Simulation summary

| Compound | System | Theory | Remark | Change in formation energy at a hydrostatic volume change of -1.5% (charge 0) [meV] | Change in formation energy at a hydrostatic volume change of +1.5% (charge 0) [meV] | Change in formation energy at -2% biaxial strain in the (001) plane in the most favourable orientation (charge 0) [meV] | Change in formation energy at +2% biaxial strain in the (001) plane in the most favourable orientation (charge 0) [meV] | Change in formation energy at -1% strain under uniaxial stress along [110] in the most favourable orientation (charge 0) [meV] | Change in formation energy at +1% strain under uniaxial stress along [110] in the most favourable orientation (charge 0) [meV] |
|---|---|---|---|---|---|---|---|---|---|
| elemental silicon-I | Cd_Si defect, in its lowest form at each charge | HSE06 | the spin is unsure | 98 | -98 | 8 | -246 | 5 | -94 |